DFT results

| formula | method | remark | result |
|---|---|---|---|
| As19Ge22S29.5Se29.5 glass | DFT-HSE06 | a learned potential made the glass | calculated band gap excluding tail states 2.44 eV |
| amorphous Si50K30Zn20 oxide | r²SCAN+rVV10 | a learned potential made the glass | mass per unit volume 2.706 g/cm3; Young's modulus of elasticity 42.8 GPa; cation coordination number (mean) 4.75; avg. bond length 2.189 angstrom; ΔE_form -2.59 eV/atom |
| Si0.2Te0.5S0.3 glass | r²SCAN with HSE06's shift | a learned potential made the glass; this method failed a lab check: Tauc gap, between like materials | calculated Tauc gap 0.811 eV |
| amorphous Si54.5Al40.5Y5 oxynitride with 20% N | a learned potential | - | density (d) 2.808 g/cm3; number density n 79.12 atoms/nm³; mean coordination number (CN) of cations 4.23 |
| glassy Co44Fe40Zr16 | DFT-r2SCAN | a learned potential made the glass | mass per unit volume 7.953 g/cm3; ⟨CN⟩ 12.5; avg. bond length 2.657 angstrom; ΔE_form -0.0108 eV/atom |
| amorphous Ni38W38Ir12P12 | DFT-r2SCAN | a learned potential made the glass | mass per unit volume 14.83 g/cm3; ⟨CN⟩ 12.0; avg. bond length 2.642 angstrom; ΔE_form -0.0234 eV/atom |
| amorphous Ni42W35B15P8 | DFT-r2SCAN | a learned potential made the glass | mass per unit volume 12.96 g/cm3; ⟨CN⟩ 11.7; avg. bond length 2.547 angstrom; ΔE_form -0.0170 eV/atom |
| Ti0.85Nb0.15O2.075 glass | r²SCAN+rVV10 | a learned potential made the glass | mass per unit volume 4.113 g/cm3; Young's modulus of elasticity 123 GPa; cation coordination number (mean) 5.69; avg. bond length 1.948 angstrom; ΔE_form -3.21 eV/atom |
| Ti0.84Pb0.08W0.08O2 glass | r²SCAN with HSE06's shift | a learned potential made the glass | calculated Tauc gap 3.86 eV; n(633 nm) 2.422 |
| amorphous H48B22N22C8 at 2.335 g/cm³ | DFT-r2SCAN | a learned potential made the glass | static dielectric constant 6.15 |
| glassy Ir37W63 | DFT-r2SCAN | a learned potential made the glass | mass per unit volume 19.63 g/cm3; ⟨CN⟩ 12.3; avg. bond length 2.818 angstrom; ΔE_form 0.114 eV/atom |
| Si0.51Ca0.49OxNy glass (N/(N+O) = 0.26) | r²SCAN+rVV10 | a learned potential made the glass | mass per unit volume 2.900 g/cm3; Young's modulus of elasticity 91.3 GPa; cation coordination number (mean) 5.02; avg. bond length 2.112 angstrom; ΔE_form -2.70 eV/atom |
| Mg0.45Al0.405Si0.145O1.348 glass | a learned potential | - | density (d) 2.809 g/cm3; number density n 83.62 atoms/nm³; mean coordination number (CN) of cations 4.451 |
| Zn0.42Ge0.3W0.2In0.08O1.74 glass | r²SCAN+rVV10 | a learned potential made the glass | mass per unit volume 5.580 g/cm3; Young's modulus of elasticity 65.9 GPa; cation coordination number (mean) 4.60; avg. bond length 1.914 angstrom; ΔE_form -1.84 eV/atom |
| Zn0.5Si0.3Ge0.2O1.5 glass | r²SCAN with HSE06's shift | a learned potential made the glass | n(633 nm) 1.734 |
| Pb0.19Te0.81O1.81 glass | DFT-r2SCAN | a learned potential made the glass | static dielectric constant 25.7 |